First-principles data

We ran r2SCAN+rVV10 on the etch step Cl2(g) → Cl (held as an anion, near the surface but with no covalent bond to it) + Cl (on a further Si and a further Si), with the surface's Si-Si parted (the first reaction of Cl2 near the Ge-Si back bond of (*Si)2(*SiCl)GeCl; Ge in place of the reacting Si atom) on Si(100)-(2×1) slab fully Cl-capped at the dimers, one Cl per dimer atom (1.18 nm² supercell) and found that its r‡(Cl-Cl), bond cleaved in the reaction is 2.17 angstrom and its lower limit of the imaginary vibrational frequency at the transition state is 128 cm⁻¹.